First-principles data

Task: estimate the DFT-PBEsol result for Ti2Au4Cd3 (P-3m1).
Answer: D(E) averaged from about 0.2 eV below to about 0.2 eV above E$_F$ 0.646 states/eV per atom, G$_H$ 30.50 GPa, Young's modulus (Voigt–Reuss–Hill average) 84.85 GPa, stiffness matrix element C11 211.4 GPa, stiffness matrix element C12 110.4 GPa and stiffness matrix element C13 81.76 GPa

Q: What does DFT (r2SCAN) give for PdPt$_2$Sb$_2$ (R-3m) (-1% uniaxial strain parallel to [11-20])?
A: The D(E) averaged from about 0.2 eV below to about 0.2 eV above E$_F$ is 0.356 states/eV per atom, the total energy per atom referenced to zero strain is 0.387 meV/atom and the uniaxial tensile stress (negative in compression) is -0.659 GPa.

Task: estimate the hybrid DFT (HSE06) result for S$_4$Sn$_2$Te$_2$Zr (P-3m1) (-2.25% uniaxial strain parallel to [11-20]).
Answer: D(E) averaged from about 0.2 eV below to about 0.2 eV above E$_F$ 0.188 states/eV per atom

Q: What does DFT (r2SCAN) give for HfTa2CrC3 (R3m) (remark: doubtful: a missing or small moment may come from starting with too little spin, or none)?
A: The D(E) averaged from about 0.2 eV below to about 0.2 eV above E$_F$ is 0.640 states/eV per atom.

Q: What does MN12-SX give for BiHgSb (C2/m)?
A: The D(E) averaged from about 0.2 eV below to about 0.2 eV above E$_F$ is 0.256 states/eV per atom.

Task: estimate the vdW-DF3-opt1 result for NbPt$_3$ (I4/mmm) (+2.4% (001) biaxial strain) (remark: doubtful: the average over energy may be far from the value at the Fermi level itself, and can even change the other way).
Answer: D(E) averaged from about 0.2 eV below to about 0.2 eV above E$_F$ 0.497 states/eV per atom

Q: What does DFT (LDA) give for Li$_7$Pt (Fm-3m) (remark: doubtful: the k-mesh, or the interpolation on it, may be too coarse)?
A: The D(E) averaged from about 0.2 eV below to about 0.2 eV above E$_F$ is 0.339 states/eV per atom.

Task: estimate the DFT-PBEsol result for Ni2In-type MnFeGe (P63/mmc) (+2% uniaxial strain along [1-100]).
Answer: D(E) averaged from about 0.2 eV below to about 0.2 eV above E$_F$ 0.756 states/eV per atom, spin polarization near E$_F$ 1.29 %, maximum local spin moment 2.213 μ_B, total energy per atom referenced to zero strain 2.894 meV/atom and uniaxial tensile stress (negative in compression) 3.725 GPa